Calculated properties

| formula | case | method | remark | result |
|---|---|---|---|---|
| amorphous multicomponent oxide with In, Ga and Zn cations in a mole ratio of 2:3:1 | Zn atom (bonded to 5 O; 3.92 Å from the defect) at an O vacancy with one H 6.0 Å away (charge -1; as H on metal; the missing O was bonded to 1 In and 2 Ga; the metals nearest to the vacant site are In at 2.0 Å, Zn at 2.3 Å, Ga at 2.5 Å, Ga at 3.0 Å and In at 3.1 Å) | LAK on r2SCAN geometries | such values missed their lab check; a learned potential made the glass; it may ionize in a larger cell; metals trap two of the electrons, and in HSE06 such forms are almost never as stable as charge +1; the sign means little, as η is near 1 | C_Q(⁶⁷Zn) -24.9 MHz |
| amorphous Al2O3 with 7.2 OH per nm² | Hf atom (bonded to 4 O, and to 3 O of the surface) of intact adsorbed Hf(OiPr)4, coverage 0.45 per nm² | HSE06 ΔSCF on r2SCAN+rVV10 geometries | not checked against measurements; one small patch, and a learned potential made the glass; the surface is metastable, as it has a lower form; less sure for a transition metal in a compound | core-level Hf 4f7/2 binding-energy shift (relative to Hf bonded to 4 O in gaseous Hf(OiPr)4) 0.06 eV |